Calculated properties

lanthanum tantalate (No. 115) was studied in PW91, where its calculated direct gap Eg,dir equals 2.558 eV.

MgZnTe2 (No. 156) was studied in PBE (remark: without LO-TO splitting), where its top zone-centre optical mode equals 251 1/cm.

YScInN3 (P-3m1) (+3% biaxial strain in the (0001) plane) was studied in PET-OMAD-S (machine-learned potential), where its E(ε) − E(0) equals 25.45 meV/atom and its ⟨σ∥⟩ (tension positive) equals 10.31 GPa.

Within PBE+D3(BJ), Ti2Se2STe (P3m1) (at 2 GPa) is found to have an a-axis length of 3.408 angstrom, a cell parameter along the c axis of 12.25 angstrom, a volumetric mass density of 5.568 g/cm3, an average nearest-neighbor distance of 2.531 angstrom, a shortest S nearest-neighbour distance of 2.411 angstrom and a largest S–ligand distance in the first coordination shell of 2.411 angstrom.

Within PBEsol, Al2PAs (No. 160) (+1.2% [0001]/[1-100] shear strain) is found to have an average nearest-neighbor distance of 2.392 angstrom, a shortest P nearest-neighbour distance of 2.371 angstrom and a largest P–ligand distance in the first coordination shell of 2.400 angstrom.

Within r²SCAN, TiTa3Nb2C3 (No. 8) ((001) biaxial strain, ε = -1%) is found to have an a-axis length of 11.00 angstrom, a lattice parameter b of 3.093 angstrom, a cell parameter along the c axis of 7.460 angstrom, a volumetric mass density of 11.02 g/cm3, an average nearest-neighbor distance of 2.166 angstrom and a shortest Ta nearest-neighbour distance of 2.156 angstrom.

Within r²SCAN, AlPb2TaO6 (No. 25) (remark: doubtful) is found to have a me* of 0.46 mₑ.

Ga6PSb5 (No. 8) was studied in PET-OMAD-S (machine-learned potential), where its Debye temperature (elastic) equals 251.0 K.

SiGe (Pmma) (-1.6% uniaxial strain along [001]) was studied in PBEsol, where its minimum optical phonon frequency ω_min at the Γ point (imaginary modes negative) equals 91.18 1/cm.

Within r2SCAN+D3(BJ), NbMoReWS8 (Pmm2) (-2% biaxial strain in the (010) plane) is found to have a largest W–ligand distance in the first coordination shell of 2.407 angstrom and an out-of-plane strain normal to (010) of 0.381 %.

Mo3Al5 (P4/mmm) (+1.5% shear strain between [110] and [001]) was studied in PBE, where its D(E) averaged from about 0.2 eV below to about 0.2 eV above EF equals 0.707 states/eV per atom, its E(ε) − E(0) equals 0.858 meV/atom and its τ equals 1.191 GPa.

Within WC, A15 Mo3Si (Pm-3n) is found to have a D(E) averaged from about 0.2 eV below to about 0.2 eV above EF of 0.499 states/eV per atom.